crystal & space group & case & theory & remark & result & lab value \\
\hline
triclinic copper tungstate & P-1 & - & PBEsol+U & not the ground state & calculated max. energy gap near E$_{F}$ 1.837 eV; calculated highest occupied to lowest unoccupied eigenvalue gap 0.000 eV & band gap = 2.25 eV \\
Al$_{5}$NiRu$_{5}$Nb & I-4m2 & neutral aluminum vacancy (V$_\text{Al}$) (site 2 of 3), 24-atom cell & HSE & - & density of states N(E) averaged over approximately E$_{F}$ ± 0.4 eV 0.376 states/eV per atom & - \\
Sn$_{2}$Sc$_{5}$Sb & I4/mcm & - & GGA-PBEsol & - & density of states N(E) averaged over approximately E$_{F}$ ± 0.4 eV 1.142 states/eV per atom & - \\
AgCd2GaO4 & I-42m & - & r²SCAN & doubtful: the average over energy may be far from the value at the Fermi level itself, and can even change the other way & density of states N(E) averaged over approximately E$_{F}$ ± 0.4 eV 0.236 states/eV per atom & - \\
AlGa$_{4}$As$_{4}$Sb & R3m & (11-20)-oriented surface, 8.1 Å film & r²SCAN & - & electron affinity 3.95 eV & - \\
Mg$_{5}$Sb & Cmmm & (100)-oriented surface, 6.6 Å film & PBEsol+D3(BJ) & doubtful: it includes the strain energy of another functional's geometry & specific surface energy 0.98 J/m^2 & - \\
In4Ga3Sb7 & Cm & neutral Sb-on-Ga antisite (site 1 of 3), 42-atom cell & DFT-LDA & doubtful & total spin moment per cell 0.444 μ_B; highest spin moment of any atom 0.119 μ_B & - \\
AuNi$_{4}$S$_{8}$ & F-43m & neutral sulfur vacancy (V$_\text{S}$) (3-fold site), 26-atom cell, from the pure elements & HSE & doubtful: it includes the strain energy of another functional's geometry & formation energy E$_{f}$ 0.18 eV & - \\
TiVInC & P-3m1 & neutral Ti vacancy, 32-atom cell, from the pure elements & HSE & doubtful: it includes the strain energy of another functional's geometry & formation energy E$_{f}$ 5.11 eV & - \\
AlWNbTi & F-43m & (110)-oriented surface, 9.0 Å film & GGA-PBEsol & - & density of states N(E) averaged over approximately E$_{F}$ ± 0.2 eV 0.744 states/eV per atom & - \\
Pd$_{2}$Cr$_{2}$C & R-3m & (10-11)-oriented surface, 4.8 Å film & HSEsol & - & magnetization M 1.32 μB/atom & - \\
Al$_{2}$Cu$_{4}$TiSc & Fddd & neutral antisite titanium on the aluminum sublattice (Ti$_\text{Al}$), 32-atom cell & r²SCAN & - & mean outward relaxation of the nearest neighbours around the defect 0.011 Å; maximum displacement of a host atom from its unrelaxed position 0.036 Å & - \\
SnTl$_{2}$HgI$_{4}$ & C2/m & - & MACE-MPA-0 (machine-learned potential) & - & formation enthalpy -0.65 eV atom⁻¹ & - \\
Zn$_{4}$Au$_{3}$Rh$_{2}$ & P-3m1 & (10-10)-oriented surface, 7.4 Å film & HSE & - & workfunction 4.47 eV & - \\
Ni$_{2}$RhTe$_{6}$ & P-31m & (10-10)-oriented surface, 11.6 Å film & vdW-DF3-opt1 & doubtful: the cells may differ in a second way, such as a distortion that only some of them made, so their differences needn't come from the stated change & density of states N(E) averaged over approximately E$_{F}$ ± 0.2 eV 0.486 states/eV per atom & - \\
In3Se & R-3m & - & HSE & - & density of states N(E) averaged over approximately E$_{F}$ ± 0.2 eV 0.320 states/eV per atom; average Fermi velocity 10.25 10⁵ m/s & - \\